First-principles data

Ca$_{2}$Rh$_{3}$Ni$_{2}$B$_{4}$ (#69) | r2SCAN+rVV10 | heat of formation -0.52 eV/atom